Computed values

[HSE06 ΔSCF on r²SCAN geometries] monoclinic ZrO2 (P21/c), C on O's site next to C on O's site, charge -2, on the O site with 4 Zr at 2.15 to 2.27 Å and the O site with 3 Zr at 2.05 to 2.16 Å, atom: C with 1 C at 1.52 Å and 4 Zr at 2.13 to 2.29 Å, part of the defect (remark: such values missed their lab check): ΔE_B(C 1s) relative to C_i (q = +4) = -10.97 eV
[r²SCAN+rVV10] clean InP(110) surface after uptake of 10.9 H atoms/nm², A = 1.47 nm² per surface cell (remark: a rebuilt layer, which a real surface needn't reach; from a provisional projection): mean ICOHP in the starting surface of the phosphorus–indium back bonds that remain intact, surface P subsequently bonded to 1 added H = -4.69 eV, back-bond strength as mean ICOHP after modification, intact P–In bonds of surface P bonded to 1 added H = -4.32 eV